Computed values

Pca2_1 Hf$_{0.5}$Zr$_{0.5}$O$_2$ (001) slab in vacuum (6 cation layers), polar along c, Hf and Zr ordered in alternate layers, positive face carrying 1 extra OH⁻ and negative face 1 extra H⁺ per 26 Å² by HSE06 on r2SCAN+rVV10 geometries (remark: not checked against measurements; rough, as the bare film leaves this phase) => H$_2$O uptake energy of the bare film, normalised to the number of charge pairs placed on its faces (negative if favourable) -0.677 eV
Pca2_1 HfO$_2$ (011) slab in vacuum (8 cation layers), polar axis [001], (1×2) surface cell of 74 Å² with 3 × (OH⁻ adsorbed on the P+ surface, H⁺ on the P− surface) by r2SCAN on r2SCAN+rVV10 geometries (remark: not checked against measurements; includes the effect of the field from its faces' net charge; it may have no barrier to the lower form; rough, as the bare film leaves this phase; only metastable) => H$_2$O uptake energy of the bare film, normalised to the number of charge pairs placed on its faces (negative if favourable) -1.078 eV